Computed values

An O atom (in C2H8AlHfO3; bonded to H, Al and Hf) of the adsorbed product of the step Hf-O-H* + AlMe3 → Hf-O-AlMe2* + CH4 (earlier: HfCl4 binds at O-H and loses Cl as HCl, then H2O replaces the grafted group's Cl with OH, releasing HCl (three times)) on α-cristobalite SiO2(101) with 4.9 single silanols per nm² (coverage 0.61 per nm²) was studied in r2SCAN on r2SCAN+rVV10 geometries (remark: the product may have lower forms), where its O Bader charge (ground state) equals -1.38 e, its net Bader charge of the core-ionized oxygen atom, core-hole charge included equals -0.99 e and its Bader electrons gained by the adsorbate upon core-hole creation (overestimates the charge transfer) equals 0.15.